Computed values

[DFT-PBEsol] calcium pyrovanadate (P-1), under biaxial strain of +1% in the (001) plane: static relative permittivity = 15.8
[DFT-PBEsol] ZnSc3S (Pm-3m): ΔE_f = -0.73 eV/atom
[DFT (r2SCAN)] GaZn2La3 (P4/mmm), under biaxial strain of +1.5% in the (100) plane: lowest zone-centre optic mode frequency (negative when imaginary) = 55.70 cm⁻¹
[DFT (r2SCAN)] MgBa2 (I4/mmm): V/N = 50.6 Å^3/atom